DFT results

monoclinic ZrNbSe₃Te (No. 6) by GGA-PBEsol (remark: doubtful: it includes the strain energy of another functional's geometry) => ΔHf -0.95 eV atom⁻¹